Computed values

Q: What does r²SCAN+D3(BJ) give for the (11-20) surface of KO3Cl phase II (R3m) (17.1 Å film)?
A: The ionization energy is 6.67 eV.

Task: estimate the optB88-vdW result for an isolated sheet of SiSSe (P3m1) (3 layers) (remark: doubtful).
Answer: ionization energy 6.25 eV

Q: What does GGA-PBE give for the (11-20) surface of InGa$_2$As$_3$ (P3m1) (6.3 Å film)?
A: The ionization energy is 5.00 eV.

Task: estimate the GGA-PBEsol result for the (100) surface of ZrTiO4 (Pmn21) (7.9 Å film).
Answer: ionization energy 7.37 eV

Task: estimate the WC result for the (010) surface of YScO$_3$ (P2$_1$/m) (3.7 Å film).
Answer: ionization energy 4.99 eV

Q: What does GGA-PBEsol give for the (11-20) surface of ordered CdS$_{0.5}$Se$_{0.5}$ (R3m) (6.3 Å film)?
A: The ionization energy is 5.73 eV.

Q: What does GGA-PBEsol give for a thin (11-20)-oriented layer of NaYF$_4$ (about 8 Å thick ({110} on the underlying cubic axes), with Sc for the outermost Y)?
A: The ionization energy is 8.15 eV.

Q: What does HSEsol give for the (11-20) surface of ordered Mg$_{0.5}$Zn$_{0.5}$Te (R3m) (6.6 Å film)?
A: The ionization energy is 6.01 eV.

Q: What does GGA-PBEsol give for an isolated sheet of Al$_8$Te$_4$SeS$_3$ (remark: doubtful)?
A: The ionization energy is 4.92 eV.

Q: What does GGA-PBEsol give for an isolated sheet of MoTe$_2$?
A: The ionization energy is 4.93 eV.

Q: What does PBE+D3(BJ) give for an isolated sheet of PtPBr (P3m1) (3 layers) (remark: doubtful)?
A: The ionization energy is 5.20 eV.

Q: What does HSE06@PBE give for the (0001) surface of corundum-type In2O3 (R-3c) (7.3 Å film)?
A: The ionization energy is 7.88 eV.
In experiments on In2O3 (Ia-3), the ionisation energy is 8.15 eV.